compound	space group	system	theory	remark	result
monoclinic ZrO<sub>2</sub>	P2<sub>1</sub>/c, #14	Y-for-Zr substitution complexed with a F interstitial defect, ground-state structure at each charge state q	DD-r2SCAN	not checked against measurements	defect relaxation volume in charge state -2 at E<sub>F</sub> = E<sub>VBM</sub> 10.8 Å3; relaxation volume at charge -2, Fermi level at the bottom of the conduction band 10.2 Å3; ∂E^f/∂ε<sub>biax</sub>, (001) plane, tensile ε > 0, q = -2, E<sub>F</sub> = VBM -118 meV/%; formation energy change per unit tensile strain under [100] uniaxial stress, q = -2, E<sub>F</sub> at the valence band maximum -85 meV/%
bixbyite In2O3	Ia-3	Bi on In's site, C2-symmetric In site, charge +2, no free-carrier scattering, 1e20 defects/cm³	PBEsol (partly with r2SCAN force constants) + T-matrix and Boltzmann transport	the same calculation in r2SCAN missed its lab check on dopants that give free carriers; the defect's scattering is probably a little low	κ<sub>L</sub> (300 K, boundary MFP 20 nm) 3.37 W m-1 K-1; κ<sub>L</sub> (300 K, boundary MFP 100 nm) 5.55 W m-1 K-1; κ<sub>L</sub> (300 K, boundary MFP 1000 nm) 9.28 W m-1 K-1
α-Al<sub>2</sub>O<sub>3</sub>	R-3c, #167	Mg-for-Al substitution complexed with a Mg-for-Al substitution, charge -1, spin 1/2, about C1 symmetry, nucleus: Al with 6 O at 1.83 to 2.01 Å, 1.83 Å from the atom with the most spin	DFT-HSE06	the isotropic part lacks core polarization	aluminum-27 A-tensor principal value closest to zero -22.6 MHz; principal ²⁷Al hyperfine coupling of second-largest magnitude -25.6 MHz; largest-magnitude principal value of the ²⁷Al hyperfine tensor -26.4 MHz
boron interstitial in amorphous W<sub>39</sub>Si<sub>23</sub>N<sub>38</sub>	-	geometry-optimized from the largest cavities, site average	DFT-r2SCAN	not checked against measurements; a learned potential made the glass	solution energy relative to bulk B -0.09 eV
BAs	F-43m, #216	compressed along the [111] axis, cell otherwise free to relax	DFT-r2SCAN	-	ε<sub>trans</sub> along [1-10] at ε<sub>axial</sub> = −0.8% 0.1 %; ε<sub>trans</sub> along [1-10] at ε<sub>axial</sub> = −2% 0.2 %; ε<sub>trans</sub> along [1-10] at ε<sub>axial</sub> = −4% 0.4 %; ε<sub>trans</sub> along [1-10] at ε<sub>axial</sub> = −6% 0.7 %; ε<sub>trans</sub> along [1-10] at ε<sub>axial</sub> = −8% 1.0 %; ε<sub>trans</sub> along [1-10] at ε<sub>axial</sub> = −10% 1.4 %
amorphous gallium zinc oxide with an atomic Ga:Zn ratio of 1:1	-	O atom (bonded to 2 Ga and 1 Zn; 3.07 Å from the defect) at an O vacancy holding one H (charge +1; as H on metal; the missing O was bonded to 2 Ga and 1 Zn; nearest metals Ga at 1.8 Å, Ga at 2.7 Å, Zn at 3.0 Å, Zn at 3.5 Å and Ga at 3.6 Å)	HSE06 on r2SCAN geometries	such values missed their lab check; a learned potential made the glass	¹⁷O quadrupolar coupling constant C_Q 5.64 MHz
amorphous In-Ga-Zn oxide (In:Ga:Zn = 1:3:2)	-	O atom (bonded to 1 In and 2 Ga; 3.74 Å from the defect) (the higher in coupling of 2 such) at interstitial H (charge +1; as a hydroxyl; nearest metals Ga at 2.4 Å, In at 2.5 Å, In at 2.5 Å, Zn at 2.7 Å and Ga at 2.9 Å)	HSE06 on r2SCAN geometries	such values missed their lab check; a learned potential made the glass	¹⁷O quadrupolar coupling constant C_Q 6.05 MHz
interstitial Fe impurity in carbon-doped silicon oxide (SiCOH) with 2 CH3 per 3 Si	-	charge -1, Fermi level at the gap centre, ⟨lowest-energy site⟩ averaged over the simulation cells	PBEsol on r2SCAN geometries	not checked against measurements; the glass is a bond-switching model	solution energy relative to bulk Fe 6.04 eV; solution energy referenced to the isolated Fe atom 0.38 eV
clean MgO(100) after replacing O with 2 F at 2.8 nm⁻²	-	recoil ejection of F from the surface, primary knock-on atom F, 2.01 Å deeper than the outermost atom, 4 F–Mg bonds to the slab, directed along the normal toward vacuum, 1.41 nm² cell, 0 K	r2SCAN molecular dynamics	not checked against measurements; it passes close to another atom; a weaker kick sends it skimming sideways, and might free it in the end; from the kinematics of one elastic head-on hit from behind, so not a sputtering threshold	He ion energy at which the maximum energy transfer equals the threshold recoil energy 28.8 eV; Ne ion energy at which the maximum energy transfer equals the threshold recoil energy 16.6 eV; Ar ion energy at which the maximum energy transfer equals the threshold recoil energy 18.9 eV; Kr ion energy at which the maximum energy transfer equals the threshold recoil energy 27.4 eV; Xe ion energy at which the maximum energy transfer equals the threshold recoil energy 37.4 eV; incident e⁻ energy at the onset of ejection by direct momentum transfer 127 keV
hydroxylated (-111) surface of monoclinic HfO<sub>2</sub> with 2.3 terminal OH/nm² and 2.3 bridging OH/nm²	-	band of the Hf-O stretch of OH bonded to Al and Hf (one mode per cell) at the reacting site after the step O-H* + AlMe3 → O-AlMe2* + CH4, simulation cell of 1.3 nm²	rev-vdW-DF2	such values missed their lab check in r2SCAN+rVV10; the product may have lower forms; less sure, as it couples to atoms that were held	harmonic vibrational wavenumber ν̃ 396 cm-1
ruthenium interstitial in amorphous Ta<sub>50</sub>N<sub>32</sub>O<sub>18</sub>	-	geometry-optimized from the largest cavities, site average	RPBE on r2SCAN geometries	not checked against measurements; a learned potential made the glass; an estimate, as the glass settled further at some sites; the glass settled further at some sites	solution energy relative to bulk Ru 0.96 eV
(110) surface of CuCl	-	ligand transfer Cl* + Htfac → tfac* + HCl (tfac = trifluoroacetylacetonate), which hands tfac to a top Cu atom (originally bonded to 3 Cl), cell area 1.60 nm²	RPBE//r2SCAN+rVV10	r2SCAN+rVV10 missed its lab check on barriers; includes a rearrangement after desorption; no saddle was found; the whole slab distorted, so it may not be the real surface	E<sub>a</sub>,overall (largest rise from any state to a later one, incl. desorption) 1.97 eV
gaseous MgCp(tBu)	-	name: (tert-butyl)(cyclopentadienyl)magnesium	ωB97M-V//ωB97X-D3(BJ)	the ion is at best metastable	Mg 3s component of the MO hosting the attached electron after geometry relaxation of the anion 46 %; C 2p component of the MO hosting the attached electron after geometry relaxation of the anion 10 %; C 2s component of the MO hosting the attached electron after geometry relaxation of the anion 5 %; weight of the relaxed anion's excess-electron orbital outside the span of the occupied free-atom shells 38 %; excess-electron orbital RMS radius (optimised anion) 3.1 Å
normal Al-O bond near the interface of a-Al<sub>2</sub>O<sub>3</sub> on a-SiO<sub>2</sub>	-	0.6 Å into the amorphous Al2O3 from interface 1, total charge 0, reaction: among the atoms of Al-O + HF, a step that breaks Al-O, Al-O, Al-F and O-H and forms Al-F, Al-F, O-H and O-H	HISS	one path at one site in one model; a more direct path may be much lower; not checked against measurements	transition-state energy relative to the isolated neutral site and gas-phase HF 1.52 eV
diffusion of the pair of substitutional Cl and a vacancy on Si sites along the (011) twin boundary in MnP-type NiSi	-	-	RPBE	not checked against measurements	migration activation energy E<sub>a</sub>,m parallel to [100] 1.29 eV; migration activation energy E<sub>a</sub>,m parallel to [01-1] 1.26 eV; lowest-direction migration energy relative to bulk -0.01 eV; migration barrier in the easiest direction minus the bulk's, plus the segregation energy -0.35 eV
amorphous In-Ga oxide (In:Ga = 3:1)	-	O atom (bonded to 3 In and 1 Ga; 2.64 Å from the defect) at two interstitial H from a split H2 (charge 0; as one H on metal and a hydroxyl; the metals nearest to either H are In at 1.9 Å, In at 2.4 Å, Ga at 2.4 Å, In at 2.5 Å and In at 2.9 Å)	DFT-r2SCAN	not checked against measurements; a learned potential made the glass; with the core hole its sign may differ	initial-state O 1s core-level binding energy shift relative to the O average in the defect-free film 0.10 eV; O 1s binding energy shift in the initial-state approximation, relative to the same atom without the defect 0.07 eV